DFT results

the surface reaction CHCHCHCHCC_ads → CCHCHCHCC_ads + H_ads on single-crystal Mo(111) was studied in optB88-vdW//rev-vdW-DF2 (remark: the same calculation in rev-vdW-DF2 missed its lab check), where its activation barrier relative to the adsorbed reactant equals 0.28 eV.